First-principles data

We ran HSE on TiHfK2O5 in No. 36 and found that its calculated E_gap is 5.39 eV.